First-principles data

According to rev-vdW-DF2, BI3 on the (111) surface of copper (remark: some starts fell apart, so it may be short-lived) has a shortest interfacial I–Cu bond, adsorbate I to surface Cu of 2.83 Å, a shortest interfacial B–Cu bond, adsorbate B to surface Cu of 2.19 Å and a longest I–B bond in the adsorbed species of 2.38 Å.